DFT results

crystal; space group; theory; real part ε1 of the complex permittivity for 633 nm light; imaginary part of the dielectric function at 633 nm
Bi4Ba3; #63; r2SCAN+rVV10; 2.6; 17
CrMo4V8; #12; r²SCAN; -1.5; 29
AuCuPd2; #123; r²SCAN; -9.1; 17
Hf5ScC6; #12; r²SCAN; -1.8; 13
Zr5In3S; P63/mcm; r²SCAN; 1.6; 19
AuCu3-type Sn3Y; -; r²SCAN; -18; 24
Y6CTe3S2; #12; r²SCAN; 7.2; 7.7
Ni7Ir3Si4; C2/m; r²SCAN; -1.0; 24
InAgRhMg; #216; r²SCAN; -5.4; 8.2
V2BC; #63; r²SCAN; -1.9; 23
ordered Ta0.5Nb1.5CAs; #156; r²SCAN; -1.2; 23
Pd5Ge; #65; r²SCAN; -8.9; 19
SnAg5La6; #71; r²SCAN; -4.8; 14
Ir2Nb2Sr; #139; r²SCAN; 6.3; 14
AuPd8Te2; #12; r²SCAN; -7.4; 20
GaAuY; #194; r²SCAN; -3.9; 16
NaZnSb (sodium zinc antimonide); #129; r²SCAN; 19; 3.8
GaZn3Ag; #63; r²SCAN; -18; 39
Pt2RhNi; #123; r²SCAN; -20; 27
Pt5GeSb; #123; r²SCAN; 2.8; 34
Zn8Ir2Ni; #71; r²SCAN; -3.9; 20
In4Mg2Y3; #12; r²SCAN; 2.8; 19
V3Te; #223; r²SCAN; -2.4; 41
ordered Hf0.25Ti0.75Mn; #123; r²SCAN; 2.1; 10
Zn3Au4La2Ge; #115; r²SCAN; -9.3; 22
LaPd6Ga4; P-6m2; r²SCAN; -2.2; 18
YPdSn; P-62m; r²SCAN; -0.65; 16
La4Ge2C; Cmce; r²SCAN; 7.2; 14
SnZn2Ir4Zr; #123; r²SCAN; 4.3; 21
Ga4Pt3RhLa2; #115; r²SCAN; -3.3; 14
RhNi2B; #63; r²SCAN; -12; 21
Au6Ag6Sr; #71; r²SCAN; -14; 8.1